## 4H-SiC (space group P63mc), S on C's site next to a vacancy of C, 4H polytype, charge 0, C1 symmetry, atom: the defect's S, with 4 Si as neighbours
HSE06 at r2SCAN's lattice results
remark: the structure may be metastable in r2SCAN
single-atom (Einstein) wavenumber (stiffest axis, with all other atoms held): 422 cm-1